Calculated properties

WC gives α-VIr [Cmmm, #65] (under uniaxial strain of -1% in the [100] direction) an avg. Fermi velocity vF of 2.764 10⁵ m/s.
HSE gives RuLiZn2 [Fm-3m, #225] (remark: doubtful) an avg. Fermi velocity vF of 6.281 10⁵ m/s.
vdW-DF2 gives Pt2AgZn [P4/mmm, #123] (at a pressure of 6 GPa) (remark: doubtful) an avg. Fermi velocity vF of 8.803 10⁵ m/s.
LDA gives InAgAs2 [P2/m, #10] (remark: doubtful) an avg. Fermi velocity vF of 6.880 10⁵ m/s.